Calculated properties

[GGA-PBEsol] tungsten diselenide (WSe₂), 2D form, fixed WS₂ cell: CBM depth below vacuum = 3.57 eV
[GGA-PBEsol] Cd₃SnSe₂Te₂ (space group C2/m, #12): ΔHf = -0.37 eV per atom
[PET-OMat-S (machine-learned potential)] InAlSb2 (space group P3m1), +3.6% shear strain between [11-20] and [0001] (remark: without LO-TO splitting): ω_max(Γ) = 289 cm-1
[r2SCAN meta-GGA] Re₂MnSr₄O₁₂ (space group R3m, #160): total magnetic moment per atom = 0.26 Bohr magnetons per atom
[GGA-PBEsol] Pd₂RuTiSi₈ (space group Cmmm, #65), at 12 gigapascals: unit-cell edge length a = 6.755 angstrom, b = 13.85 angstrom, c lattice constant = 3.652 angstrom, crystallographic density Dx = 5.702 g cm⁻³, average nearest-neighbor distance ⟨dNN⟩ = 2.445 angstrom, average of the 8 shortest interatomic distances from the Pd site = 2.465 angstrom
[GGA-PBE] NiAs-type nickel antimonide: density of states within about 0.2 eV of the Fermi energy = 0.512 states/eV per atom, average Fermi velocity = 6.649 10⁵ m/s
[PET-MAD-S 1.6 (machine-learned potential)] LiTaS₂ (space group P6₃/mmc, #194): average volume per atom = 18.9 Å³/atom
[GGA-PBEsol] In2Ga4ScAlSe12 (space group P1), -1.5% biaxial strain in the (010) plane: hole effective mass (harmonic mean over directions) = 0.854 m₀, strain-induced change in total energy = 1.692 meV/atom, mean in-plane stress (negative in compression) = -0.758 GPa